1. the aqueous cleavage of the Ti-O bond of Ti(OH)3-OTi(OH)3 (a cluster model of TiO2) by H2O2 (keeping its O-O bond), 3 further explicit waters, etchant at 1 mol/L, a path on which the metal first binds the new group: PBE0-D3(BJ)/SMD//B3LYP-D4 (remark: this method missed its lab check; includes the metal's uptake of water; the metal may hold too few waters; forms with a further bridge, which can be much lower, were left out) Gibbs free energy of the reactant complex relative to the separated reactants at 25 °C 15.9 kJ/mol, free energy of the Ti–O bond-forming transition state TS1 relative to the isolated reactants at 25 °C 12.8 kJ/mol, ΔG‡(TS2, H transfer) measured from the separated reactants at 25 °C 14.8 kJ/mol, ΔG of the second intermediate vs. separated reactants (bond intact, new ligand other than H2O on the metal, 25 °C) -3.5 kJ/mol, Gibbs energy ΔG of transition state 3 (hydrogen transfer step) with respect to infinitely separated reactants at 25 °C -7.1 kJ/mol
2. HF2⁻/NH4⁺ attack on the Si–N bond of Si(OSiH3)(NH2)2–NHSiH3 (SiON cluster model) in water, with 3 extra water molecules treated explicitly, 1 mol L⁻¹ preassembled etchant, via an associative pathway: LC-ωPBE-D3(BJ)/SMD//B3LYP-D4 (remark: this method missed its lab check) Gibbs free energy of the reactant complex relative to the separated reactants at 25 °C 19.9 kJ/mol, free energy of the Si–F bond-forming transition state TS1 relative to the isolated reactants at 25 °C 22.2 kJ/mol, ΔG(INT1, adduct) at 25 °C relative to separated reactants -35.4 kJ/mol, G_rel of the 2nd TS (2 H transfers, T = 25 °C, zero at isolated reactants) -5.0 kJ/mol, second-intermediate free energy referenced to the free reactants (adduct, 25 °C) -30.2 kJ/mol, relative Gibbs energy of the third transition state (Si-F bond formation, 25 °C, separated reactants = 0) -5.8 kJ/mol
3. wet-etch step in which aqueous OH⁻ breaks the Sc-N bond of the ScN cluster model ScF2(H2O)-NHSc(OH)2(H2O), with 3 extra water molecules treated explicitly, 1 mol L⁻¹ etchant, via hydrolysis: ωB97M-V/SMD//B3LYP-D4 (remark: this method missed its lab check; includes the metal's uptake of water; the metal may hold too few waters; forms with a further bridge, which can be much lower, were left out) Gibbs free energy of the reactant complex relative to the separated reactants at 25 °C -106.9 kJ/mol, Gibbs energy of the transition state relative to the separated reactants (Sc-N breaking and H transfer, 25 °C) -61.8 kJ/mol, free energy of the product complex with respect to the isolated reactants at 25 °C -164.3 kJ/mol
4. acid hydrolysis of the Si–F bond in Si(SiH3)3–F (a cluster model of halogen-etched silicon) by H3O⁺ in aqueous solution, 2 more waters included explicitly, 1 mol dm⁻³ etchant, proceeds directly with no adduct: LC-ωPBE-D3(BJ)/SMD//B3LYP-D4 (remark: this method missed its lab check; probably too high, as the hydronium must stay beside the bond) Gibbs free energy of the reactant complex relative to the separated reactants at 25 °C 31.6 kJ/mol, ΔG‡ relative to separated reactants (Si-O forming, Si-F breaking, H transfer, 25 °C) 75.3 kJ/mol, free energy of the product complex with respect to the isolated reactants at 25 °C 63.6 kJ/mol
5. the aqueous cleavage of the Si-O bond of Si(OSiH3)3-OH (a cluster model of SiO2) by H3PO4 with H3O⁺, 3 further explicit waters, etchant at 1 mol/L, its parts already together, associative path: r²SCAN-D4/SMD//B3LYP-D4 (remark: this method missed its lab check) Gibbs free energy of the reactant complex relative to the separated reactants at 25 °C 28.1 kJ/mol, Gibbs free energy of the first transition state (Si-O bond formation and H transfer) relative to the separated reactants at 25 °C 67.8 kJ/mol, G_rel of the intermediate (adduct, 25 °C, separated reactants as reference) 67.3 kJ/mol, free energy of the product complex with respect to the isolated reactants at 25 °C 16.9 kJ/mol
6. wet-etch step in which aqueous HF2⁻ breaks the Mo-O bond of the MoO3 cluster model MoO2(OH)-OMoO2OH, 3 additional explicit H₂O, etchant at 1 mol L⁻¹, path starting with binding of the new group at the metal center: LC-ωPBE-D3(BJ)/SMD//B3LYP-D4 (remark: this method missed its lab check; includes the metal's uptake of water; the metal may hold too few waters; forms with a further bridge, which can be much lower, were left out) Gibbs free energy of the reactant complex relative to the separated reactants at 25 °C -13.3 kJ/mol, Gibbs free energy of the first intermediate (bond intact, new non-water ligand on the metal) relative to the separated reactants at 25 °C -23.5 kJ/mol, G(TS3, Mo-O breaking) − ΣG(isolated reactants) at 25 °C -12.0 kJ/mol
7. water-induced In–N bond scission in aqueous In(OH)2(H2O)-NHIn(OH)2(H2O) (a molecular model of InN), neat H₂O, hydrolytic route, 3 added explicit H₂O: PBE0-D3(BJ)/SMD//B3LYP-D4 (remark: this method missed its lab check; includes the metal's uptake of water; the metal may hold too few waters; forms with a further bridge, which can be much lower, were left out) Gibbs free energy of the reactant complex relative to the separated reactants at 25 °C -21.4 kJ/mol, Gibbs energy of the transition state relative to the separated reactants (In-N breaking and H transfer, 25 °C) 29.7 kJ/mol, free energy of the product complex with respect to the isolated reactants at 25 °C -33.1 kJ/mol
8. OH⁻-mediated Si-Si bond rupture of Si(OH)3-SiH2BH3⁻ in aqueous solution, a cluster model of p-type (B-doped) Si, plus 3 explicit H2O, etchant conc. 1 M, proceeding associatively: PBE0-D3(BJ)/SMD//B3LYP-D4 (remark: this method missed its lab check; continuum solvation is poor at so high a charge) Gibbs free energy of the reactant complex relative to the separated reactants at 25 °C -4.3 kJ/mol, free energy of the Si–O bond-forming transition state TS1 relative to the isolated reactants at 25 °C 54.8 kJ/mol, G_rel of the intermediate (adduct, 25 °C, separated reactants as reference) 44.4 kJ/mol, G(TS2) − G(separated reactants) for Si–Si cleavage with H transfer at 25 °C 80.2 kJ/mol, free energy of the product complex with respect to the isolated reactants at 25 °C -100.9 kJ/mol
9. wet-etch step in which aqueous OH⁻ breaks the Si-Ge bond of the SiGe cluster model Si(GeH3)(OH)2-GeH3, plus 6 explicit H2O, etchant conc. 1 M, proceeding associatively: ωB97M-V/C-PCM//B3LYP-D4 (remark: this method missed its lab check) Gibbs free energy of the reactant complex relative to the separated reactants at 25 °C -27.8 kJ/mol, Gibbs free energy of the first transition state (Si-O bond formation and H transfer) relative to the separated reactants at 25 °C 32.8 kJ/mol, ΔG(INT1, adduct) at 25 °C relative to separated reactants -8.7 kJ/mol, free energy of the second transition state (Si–Ge bond breaking) relative to the isolated reactants at 25 °C -3.8 kJ/mol, G(INT2) − G(separated reactants) at 25 °C (bond broken, new group on the center) -48.5 kJ/mol, Gibbs energy ΔG of transition state 3 (hydrogen transfer step) with respect to infinitely separated reactants at 25 °C -39.3 kJ/mol
10. the aqueous cleavage of the Si-H bond of SiH(SiH3)2-H (a cluster model of silicon) by HF, 2 further explicit waters, etchant at 1 mol/L, associative path: r²SCAN-D4/SMD//B3LYP-D4 (remark: this method missed its lab check) Gibbs free energy of the reactant complex relative to the separated reactants at 25 °C 28.3 kJ/mol, Gibbs free energy of the first transition state (Si-F bond formation and 2 H transfers) relative to the separated reactants at 25 °C 110.8 kJ/mol, G_rel of the intermediate (adduct, 25 °C, separated reactants as reference) 105.0 kJ/mol, free energy of the product complex with respect to the isolated reactants at 25 °C -28.7 kJ/mol
11. the aqueous cleavage of the Si-O bond of Si(CH3)(OH)2-OSiH3 (a cluster model of a low-k organosilicate) by water, 1 further explicit water, in pure water, direct path with no adduct: ωB97M-V/C-PCM//B3LYP-D4 (remark: this method missed its lab check) Gibbs free energy of the reactant complex relative to the separated reactants at 25 °C 13.9 kJ/mol, relative free energy of the TS (Si-O formation, Si-O cleavage and 2 H transfers, separated reactants = 0, 25 °C) 131.1 kJ/mol, free energy of the product complex with respect to the isolated reactants at 25 °C 30.3 kJ/mol
12. the aqueous cleavage of the Si-Si bond of SiH2(OH)-SiH3 (a cluster model of silicon) by water (helped by H3PO4), 3 further explicit waters, etchant at 1 mol/L, direct path with no adduct: LC-ωPBE-D3(BJ)/SMD//B3LYP-D4 (remark: this method missed its lab check) Gibbs free energy of the reactant complex relative to the separated reactants at 25 °C 15.9 kJ/mol, activation free energy with respect to the isolated reactants at 25 °C (Si–Si scission with Si–O formation and 3 H transfers) 129.0 kJ/mol, free energy of the product complex with respect to the isolated reactants at 25 °C -71.3 kJ/mol